DFT results

When ordered Ga₀.₅Al₀.₅Sb in R3m, no. 160 is calculated with r2SCAN+rVV10, the ΔE_f is -0.2 eV/atom.

When Sn₇ZrMg₈As₁₆ in I-4, no. 82 is calculated with HSEsol, the ΔE_f is -0.4 eV/atom.

We ran r²SCAN on Ti4TaC5 in I4/m and found that its ΔE_f is -1.0 eV/atom.

When SrSiF₆ in R-3m, no. 166 is calculated with r²SCAN, the ΔE_f is -3.8 eV/atom.